Task: estimate the HSE06 hybrid DFT result for a missing oxygen atom (v(O)) in orthorhombic O4 Sc1 Ta1 (space group No. 30) (4c site (0.19, 0.21, 0.29)) (remark: further charges may be stable).
Answer: transition level above valence band (+2/+1) 3.71 eV, transition level below conduction band (+2/+1) 1.53 eV, transition level above valence band (+1/0) 4.31 eV and transition level below conduction band (+1/0) 0.93 eV

Q: What does r2SCAN+rVV10 with HSE06 band edges give for oxygen substituting for arsenic (O(As)) in tetragonal As4 Cd2 Ge1 Si1 (space group No. 82)?
A: The transition level above valence band (+1/0) is 0.26 eV, the transition level below conduction band (+1/0) is 0.75 eV, the transition level above valence band (0/-1) is 0.39 eV and the transition level below conduction band (0/-1) is 0.62 eV.